First-principles data

Formula & Space group & Method & Remark & Result \\
\hline
Ge4C & C2/m, #12 & PW91 & - & density of states within about 0.2 eV of the Fermi energy 0.071 states/eV per atom \\
HfZn4GeSi2N8 & P1, #1 & PW91 & doubtful: it includes the strain energy of another functional's geometry & heat of formation -0.7 eV/atom \\